First-principles data

formula & symmetry & functional & plasma frequency [eV] & rms band velocity at the Fermi level [×10⁵ m/s] & λ × ρ$_0$ [×10⁻¹⁶ Ω m²] & minimum plasma frequency [eV] & highest plasma frequency ω$_p$ in any direction [eV] & product of bulk resistivity and mean free path (ρ$_{0λ}$) along the optimal axis [×10⁻¹⁶ Ω m²] \\
\hline
tetragonal Ca$_2$Pd$_4$AgSb$_3$ & P$\bar{4}$m2 & r2SCAN & 4.11 & 5.62 & 17.1 & 3.18 & 4.51 & 14.7 \\